Formula; Space group; Case; Theory; Static relative permittivity supplied to AMSET; Polar phonon effective energy ħω_eff [meV]
Rb4OBr2; I4/mmm; temperature: 300, carriers: electrons, doping: 19; phonons at Γ and the response to a field (r2SCAN+rVV10); 8.9; 18